Simulation summary

PET-OMat-S (machine-learned potential) predicts that cubic Ga$_{6}$FeY$_{2}$ (Fm-3m) has a volume of 18.5 Å³/atom.